## K₂Pb₂SeS₂ [#12]
r2SCAN+rVV10 results
EFG Vzz (K): 2.35 ×10²¹ V/m²
potassium electric field gradient (EFG) asymmetry parameter: 0.65
K quadrupolar coupling constant CQ (absolute value): 3.43 MHz
highest K NQR frequency: 1.83 MHz
EFG Vzz (Pb): 28.5 ×10²¹ V/m²
lead electric field gradient (EFG) asymmetry parameter: 0.76